Task: estimate the r2SCAN ΔSCF on r2SCAN+rVV10 geometries result for a Hf atom (bonded to 4 I, and to 2 O of the surface) of intact adsorbed HfI4 on surface-hydroxylated m-ZrO2(-111) (4.5 OH_br/nm²) (adsorbed at an areal density of 0.75/nm²) (remark: its lab check passed, but had no case like this; its calibration, in a metal, may not carry over; a bond of the surface opens; less sure for a transition metal in a compound).
Answer: Hf 4f7/2 binding energy (referenced to the vacuum level of the adsorbate-free surface, calibrated to one measured line) 21.32 eV

Task: estimate the r²SCAN result for N on O's site next to Sn on Zn's site in wurtzite ZnO in P63mc (charge +1, Cs symmetry, local vibrational mode: the only one found about its light atoms, mainly a stretch of Sn-N).
Answer: fraction of the mode's kinetic energy localized on the defect's N atom 0.90, squared amplitude of the normalized mass-weighted eigenvector on a Sn atom 1.97 Å from the defect N 0.06 and angle between the c axis and the displacement of the defect N atom 74 deg

Task: estimate the HSE06 result for As(La) in rhombohedral LAO (remark: r2SCAN misplaces the host's 4f levels; the host's gap may be too narrow).
Answer: (2+/0) transition level above the valence band 0.97 eV, (2+/0) transition level below the conduction band 4.50 eV, (0/1-) acceptor level above the valence band 4.07 eV, (0/1-) acceptor level below the conduction band 1.41 eV, (1-/2-) double acceptor level above the valence band 4.56 eV and (1-/2-) double acceptor level below the conduction band 0.92 eV

Task: estimate the r²SCAN result for an O-vacancy defect with NH added, near the a-SiO2/a-InGaZnO4 heterointerface (a-SiO2 side of interface 1, d = 1.6 Å) (remark: one site in one model; one charge is only metastable; the passivant doesn't stay bonded at the defect; the same calculation in HSE06 missed its lab check).
Answer: E_t − E_v (+1/0), a-InGaZnO4 -1.06 eV